Computed values

r2SCAN+rVV10 run on NH4(HBr)Br (Imm2) finished: m*_h,∥c = 0.42 m_e, m_h* along b = 10 m_e, m_h* (∥ a) = 10 m_e